Computed values

At the DFT (r2SCAN) level, a Ni substitutional on Hf (NiHf) in monoclinic HfO2 in P21/c (q = -2, spin state 2S = 2) shows a d(Ni–O) to the closest O atom of 1.96 Å, a spring constant for stretching between nickel and the closest oxygen atom of 5.9 eV/Å², an interatomic distance r_Ni–O (2nd nearest O) of 2.04 Å, a Ni–O stretching force constant for the 2nd nearest O atom of 3.5 eV/Å², a Ni–O distance (3rd nearest O atom) of 2.08 Å and a Ni–O stretching force constant for the 3rd nearest O atom of 1.4 eV/Å².
At the DFT (r2SCAN) level, a Ni substitutional on In (NiIn) in c-In2O3 (S6 In site, charge state -1, 2 unpaired e⁻) shows a d_Ni–O (6 nearest O) of 2.14 Å and a Ni–O stretching force constant for the 6 nearest O neighbors of 1.0 eV/Å².